Computed values

Mo [Im-3m, no. 229], cleavage fracture on a (100) plane decorated with Ca_Mo substitutional defects, Γ_Ca = 2.52 nm⁻² (1 per 4 primitive 2D cells), cell charge q = 0, cleaved between atomic planes spaced by 1.58 Å by r2SCAN+rVV10 on r2SCAN geometries (remark: not checked against measurements; r2SCAN probably overstates the clean faces' magnetism) → rigid ΔW_sep per Ca atom (doped minus pure crystal) -3.50 eV, peak cohesive stress in unrelaxed cleavage, approximated by the stress at r2SCAN's peak-stress opening 36.4 GPa, relative change in maximum cleavage stress with respect to the pristine crystal, estimated at the separation where the r²SCAN traction peaks -18.4 %